hybrid DFT (HSE06) predicts that the (110) surface of Mn2FeGa (F-43m) (6.0 Å film) has a density of states within about 0.2 eV of the Fermi level of 0.243 states/eV per atom, a spin polarisation near the Fermi level of 34.77 % and a largest spin moment on one atom of 4.045 μB.

DFT (r2SCAN) predicts that In2Ti6O (10-10) (P-3m1) (film thickness 5.1 Å) has a density of states within about 0.2 eV of the Fermi level of 1.436 states/eV per atom.

DFT (r2SCAN) predicts that Ta2Zr4C5 (010) (C2/m) (film thickness 9.7 Å) has a density of states within about 0.2 eV of the Fermi level of 0.576 states/eV per atom.

rVV10 predicts that TiSi (Cmmm) has a density of states within about 0.2 eV of the Fermi level of 0.579 states/eV per atom and a mean Fermi velocity of 4.090 10⁵ m/s.

hybrid DFT (HSE06) gives ZnCoLa (10-10) (P-62m) (film thickness 18.2 Å) a density of states within about 0.2 eV of the Fermi level of 0.452 states/eV per atom.

HISS predicts that Ru4RhPt3 (P4mm) has a density of states within about 0.2 eV of the Fermi level of 0.694 states/eV per atom.

r2SCAN+SOC gives platinum monoboride (11-20) (P-3m1) (film thickness 6.1 Å) a density of states within about 0.2 eV of the Fermi level of 0.261 states/eV per atom.

r2SCAN+D3(BJ) predicts that CuPd2Pt (001) (Cmcm) (film thickness 7.6 Å) (remark: doubtful) has a density of states within about 0.2 eV of the Fermi level of 1.369 states/eV per atom.

DFT-PBEsol gives MnBiSe3 (P2_1/m) a density of states within about 0.2 eV of the Fermi level of 0.566 states/eV per atom, a spin polarisation near the Fermi level of -6.51 % and a largest spin moment on one atom of 2.929 μB.

HSEsol gives AuLa4Br5 (C2/m) a density of states within about 0.2 eV of the Fermi level of 0.348 states/eV per atom.

hybrid DFT (HSE06) gives CaIrNiP2 (I-4m2) a density of states within about 0.2 eV of the Fermi level of 0.373 states/eV per atom.

DFT (r2SCAN) gives a thin film exposing the (001) face of In4RuLa (about 15 Å thick, orientation given in the ordered crystal's axes, with tin in place of the outermost indium) a density of states within about 0.2 eV of the Fermi level of 0.389 states/eV per atom.